Computed values

1. TlZnGaO4 (R3m, rhombohedral): r2SCAN net moment 0.00 μB/atom
2. SrCaHf2O6 (P21/m, monoclinic): r2SCAN net moment 0.00 μB/atom
3. BaSO4 (Fm-3m): HSE06 net moment 0.00 μB/atom
4. Ba2CaBN3 (P4/mmm, tetragonal): r2SCAN net moment 0.00 μB/atom
5. TmCoNi2Be2 (Cmmm): PBE (remark: 4f moments left out) net moment 0.00 μB/atom
6. MgHfO3 (R-3, rhombohedral): PBE0 net moment 0.00 μB/atom
7. CsCuTe (Cmcm, orthorhombic): PBE net moment 0.00 μB/atom
8. Li2WO4 (Fd-3m, cubic): r2SCAN net moment 0.00 μB/atom
9. Ni3Pt4O8 (P-1, triclinic): r2SCAN+U (remark: the magnetic order is undecided) net moment 0.27 μB/atom
10. NaNiZr2F11 (C2/m, monoclinic): PBE net moment 0.00 μB/atom
11. NaLa(CO3)2 (Pmc21, orthorhombic): HSE06 net moment 0.00 μB/atom
12. NaZnAs (P4/nmm, tetragonal): r2SCANh net moment 0.00 μB/atom
13. Lu2HfO5 (Cc, monoclinic): r2SCAN net moment 0.00 μB/atom
14. Sc3SnB (Pm-3m, cubic): r2SCAN net moment 0.00 μB/atom
15. KPtTl (P63/mmc, hexagonal): PBE net moment 0.00 μB/atom
16. Sr3CoFeO7 (I4mm, tetragonal): r2SCAN+U (remark: the magnetic order is undecided) net moment 0.58 μB/atom